Computed values

DD-RSH-CAM run on RbGaF₄ in #123 finished: calculated VBM–CBM gap = 12.1 eV